First-principles data

| Crystal | Symmetry | Case | Method | Remark | Surface energy [J/m²] |
|---|---|---|---|---|---|
| CaCrO4 | I41/amd | (110) surface, 10.4 Å film | GGA-PBE | doubtful | 0.40 |